Task: estimate the PET-OMat-S (machine-learned potential) result for AuIn2Sn2 (#41).
Answer: bulk modulus 48 GPa

Task: estimate the MACE-MPA-0 (machine-learned potential) result for Ta3NbN4O4 (Cm).
Answer: bulk modulus 199 GPa

Task: estimate the GGA-PBEsol result for PbAs2O6 (P-31m).
Answer: bulk modulus 121 GPa

Q: What does PET-OMat-S (machine-learned potential) give for ordered CoGe0.125Si0.875 (#146)?
A: The bulk modulus is 209 GPa.

Task: estimate the SevenNet-l3i5 (machine-learned potential) result for ordered Sn0.1875Si0.125Ge0.6875 (#6).
Answer: bulk modulus 58 GPa

Q: What does PET-OMat-S (machine-learned potential) give for TiMoN2 (#174)?
A: The bulk modulus is 284 GPa.

Q: What does PET-OMAD-S+D3(BJ) (machine-learned potential) give for CsRbPdBr5Cl (Imm2)?
A: The bulk modulus is 19 GPa.

Task: estimate the PET-OMat-S (machine-learned potential) result for BeGeAsP (Pm).
Answer: bulk modulus 71 GPa

Task: estimate the GGA-PBE result for GaAl2AsSb2 (P3m1).
Answer: bulk modulus 52 GPa

Q: What does PET-OMat-S (machine-learned potential) give for AgCu (#156)?
A: The bulk modulus is 108 GPa.

Q: What does MEAM (force field) give for PdNi3 (#11)?
A: The bulk modulus is 187 GPa.

Task: estimate the r²SCAN result for ordered Zr0.5Ti0.5Si (#31).
Answer: bulk modulus 151 GPa

Task: estimate the MACE-MPA-0 (machine-learned potential) result for LuYNi2In (#38).
Answer: bulk modulus 81 GPa

Task: estimate the SevenNet-0 (machine-learned potential) result for Sn2SiGeO8 (#6).
Answer: bulk modulus 212 GPa

Task: estimate the GGA-PBEsol result for Hf5ZrN6 (#187).
Answer: bulk modulus 282 GPa

Q: What does PET-OMAD-S (machine-learned potential) give for TaNbCN (#166)?
A: The bulk modulus is 293 GPa.